Formula, Symmetry, System, Method, Remark, Result
Sn3Pd2RuMg3 (10-10) surface, No. 189, 6.6 Å thin film, HSE06, -, work function 4.27 eV
InZnPt, No. 216, -, r2SCAN, -, N(E) within ~0.2 eV of E_F 0.382 states/eV per atom; average electron speed at the Fermi level 10.67 10⁵ m/s
Nb2PtRh5, Fmm2, close pair, r2SCAN+SOC, "doubtful: the average over energy may be far from the value at the Fermi level itself, and can even change the other way", N(E) within ~0.4 eV of E_F 0.570 states/eV per atom
Sn6Cu3Au2Co, No. 156, -, BEEF-vdW, -, N(E) within ~0.4 eV of E_F 0.448 states/eV per atom
C11b AlCr2, No. 139, "Ni_{Cr} center, 1 out of 18", r2SCAN, -, "a 2.911 Å; lattice parameter c 8.697 Å; doped-site bond distance d_avg, averaged over the 4 nearest neighbours 2.468 Å; ΔV/V (per-atom volumes) -0.554 %"
NiRhRuTa, No. 47, "Pt_{Ru} center, 1 out of 8", HSE06, -, N(E) within ~0.4 eV of E_F 0.505 states/eV per atom
FeCo2 (101) surface, No. 140, 8.6 Å thin film, TASK, -, N(E) within ~0.2 eV of E_F 0.806 states/eV per atom; spin polarization P close to the Fermi level -70.40 %; maximum atom-resolved spin moment 3.222 μ_B
Ti3SiGe5, No. 5, -, HSE06, -, cell volume per atom 15.3 Å^3/atom
AlGa7N6P2, No. 6, "V_{P}^× center (next to 4 Ga), 32-atom simulation cell", HSE06, -, computed maximum bandgap in the neighbourhood of the Fermi energy 1.673 eV; computed HOMO-LUMO energy gap ΔE_HL 0.000 eV
BaBF5, No. 38, -, HSE06, -, conduction-band effective mass 0.54 m_e
Ca3Cu4Si2, C2/m, "neutral Si-on-Cu antisite (next to 2 Cu and 1 Si), 27-atom cell", r2SCAN, -, N(E) within ~0.4 eV of E_F 0.396 states/eV per atom
GaCu2Mn (110) surface, No. 225, 8.3 Å thin film, BEEF-vdW, doubtful: it includes the strain energy of another functional's geometry, surface energy σ 1.19 J m-2
Zr5S2, C2/c, "(001) surface, 9.6 Å film", PBEsol, -, work function 3.51 eV
AgScSrTe3, No. 11, -, r2SCAN, -, conduction-band effective mass 0.51 m_e
TiCaSb2, No. 166, "Zr_{Ti} center, 1 out of 7", BEEF-vdW, -, N(E) within ~0.4 eV of E_F 0.485 states/eV per atom
LaAs2 (001) surface, No. 14, 10.2 Å thin film, r2SCAN, -, electron affinity 3.20 eV
Al2PtPd5, No. 139, -, r2SCAN+rVV10, doubtful: it includes the strain energy of another functional's geometry, excess enthalpy over a mechanical mixture of Pm-3m Pt3Al and Pm-3m Pd3Al -4.510 meV atom⁻¹
InHg2AgS4 (010) surface, No. 8, 10.3 Å thin film, r2SCAN, -, ionization potential (IP) 5.84 eV
InAg2CuP2O8, No. 12, -, MACE-MPA-0 (machine-learned potential), -, cell volume per atom 12.9 Å^3/atom
SnCuPt4, No. 12, -, PBEsol, without LO-TO splitting, highest phonon wavenumber at q = 0 (without LO–TO splitting) 212 1/cm
TiW4, I4/m, "(110) surface, 10.0 Å film", EAM (force field), -, surface energy σ 3.17 J m-2
Zn2AgLa, No. 225, -, LDA, -, N(E) within ~0.4 eV of E_F 0.444 states/eV per atom
Ir3HfB4, No. 176, "Ir_{Hf}^× center, 32-atom simulation cell", MS1, -, N(E) within ~0.4 eV of E_F 0.255 states/eV per atom
GeSiC2, Ama2, "(100) surface, 13.2 Å film", rMS-RPBEl, -, N(E) within ~0.2 eV of E_F 0.226 states/eV per atom
Sn3ZnMgO8, No. 8, "Sn_{i}^× center, 26-atom host supercell, chemical potentials taken from the elemental phases", OFR2, doubtful: it includes the strain energy of another functional's geometry, formation energy E_f 3.50 eV
CuAgSr2As2, No. 187, "V_{As}^× center (next to 3 Cu), 24-atom simulation cell", HSE06, -, computed HOMO-LUMO energy gap ΔE_HL 0.000 eV
CdBaAsF (100) surface, No. 129, 8.8 Å thin film, PBEsol, -, ionization potential (IP) 3.56 eV
TlGeI3, No. 62, "V_{Tl}^× center, 40-atom simulation cell", HSE06, -, computed maximum bandgap in the neighbourhood of the Fermi energy 2.522 eV; computed HOMO-LUMO energy gap ΔE_HL 0.000 eV
SnNi8As2 (100) surface, No. 2, 8.2 Å thin film, r2SCAN+rVV10, doubtful: it includes the strain energy of another functional's geometry, surface energy σ 1.71 J m-2
TmKS2, No. 166, -, PET-OMat-S (machine-learned potential), -, E_f -1.89 eV per atom
Mn2NbZr (110) surface, No. 225, 4.4 Å thin film, r2SCAN, -, net spin moment 0.98 μ_B/atom
Sc5Fe, C2/m, "(110) surface, 12.2 Å film", vdW-DF-C09, -, work function 2.21 eV